Compound, Symmetry, Method, Single-crystal elastic constant C11 [GPa], Single-crystal elastic constant C12 [GPa], Single-crystal elastic constant C13 [GPa], Single-crystal elastic constant C33 [GPa], Single-crystal elastic constant C44 [GPa], Single-crystal elastic constant C14 [GPa]
Bi2Ge2Se5, P-3m1, r2SCAN+rVV10, 97.5, 23.6, 22.9, 48.8, 24.2, -10.7